Computed values

compound; symmetry; case; method; calculated Eg [eV]
monoclinic RhAg3Cu4; P2/m; -; DFT-LDA; 0.0
L10 VRh; -; -1% uniaxial strain along [100]; PBEsol+DMFT; 0.0
monoclinic CoAgCu6; P2/m; -; HSE06 hybrid DFT; 0.0
PbPdPt2O6; Cmmm; -; SCAN+rVV10; 0.0